With HSE06, we obtain for the (101̄1) face of rhombohedral Cu₃NbS₃Se in R3m (outermost layer a half-occupied layer of Cu, subsurface 2 S, from the bulk band edges) an electron affinity of 2.74 eV.